Calculated properties

crystal & symmetry & case & theory & result \\
\hline
MnFeCo4GaSi & P4/mmm & (111) surface & r2SCAN meta-GGA & surface energy γ 2.46 J/m2 \\
Nb$_{2}$ON$_{2}$F & P-1 & - & r2SCAN meta-GGA & total magnetic moment per atom 0.00 μ_B/atom \\